First-principles data

compound	symmetry	measured	theory	theoretical bandgap [eV]
Li₂Ca₄Si₄O₁₃	P1̄	-	HSE06	6.28
Ti2Ni-type Hf₂Co	-	band gap 0 eV (E9_3, a metal, no gap)	r2SCAN	0.00
MgAl₂Ge₂	P3̄m1	-	r2SCAN	0.00
LiIn₂AsS₂	I4̄m2	-	HSE06	1.58
Sr₃SbBr₃	Pm3̄m	-	HSE06	2.29
MgB₂O₄	C2/c	-	r²SCANh	8.69
alpha-RbN₃	I4/mcm	-	HSE06	5.54
Co₃Ru	P6̄m2	-	r2SCAN	0.00
TlGaSe2	I4/mcm	TlGaSe2 (monoclinic, C2/c): band gap 1.95 eV (indirect)	r²SCAN+rVV10	0.75
Mg₂ZnS₃	Cmc2₁	-	HSE06	4.25
MgGa₂SnN₄	I4̄2m	-	G0W0 with spin-orbit coupling	2.61
Ba₈P₅H	I4̄	-	HSE06	1.91
orthorhombic SiS₂	-	-	evGW0	5.00
ZnAlSbTe	P3m1	-	HSE06	1.51
CaAl2O4	P21/m	-	HSE06	6.89
InAl₃As₄	P4̄3m	-	r2SCAN	1.88
Pb₃In₄O₁₂	P1̄	-	HSE06	1.34
Ca₅Si₂N₆	C2/c	-	r²SCANh	3.33
Ra₆Sr₇H₂₆	C2/m	-	HSE06	2.84
bixbyite-type Yb₂S₃	-	Yb2S3 (cubic): band gap 2.38 eV	HSE06	1.95
LiScO₂	I4₁/amd	-	HSE06	5.75
Tl2ZrSe3	P21/m	-	HSEsol	0.78
KLiBeH4	P63	-	HSE06	6.40
Ba₃Mn₂O₈	R3̄m	-	HSE06	3.70
Sr₂O(CN₂)	Pnma	-	HSE06	5.06
Rh2InTe	P21/c	-	r²SCAN+rVV10	0.00
In₃VO₆	R3̄	-	r²SCANh	1.19
Sr₆ZrO₈	Fm3̄m	-	G0W0 with spin-orbit coupling	6.00
AcFeO₃	Pm3̄m	-	r²SCAN+U	2.75
Li₃Rh₂Sn₃	R3m	-	r2SCAN	0.00
NbV2O6	P1	-	r2SCAN	0.00
Ag2BeSiSe4	I-4	-	HSE06	2.44